Simulation summary

## In-Ga-Zn oxide (amorphous, 1:4:1 metal atomic ratio), O atom (bonded to 1 In and 2 Ga; 2.35 Å from the defect) at interstitial H (charge -1; as a hydroxyl; nearest metals Zn at 2.7 Å, In at 2.7 Å, In at 3.1 Å, Zn at 3.2 Å and Ga at 3.3 Å)
LAK on r²SCAN geometries results
remark: such values missed their lab check; a learned potential made the glass; metals trap two of the electrons, and in HSE06 such forms are almost never as stable as charge +1
¹⁷O quadrupolar coupling constant C_Q: 4.30 MHz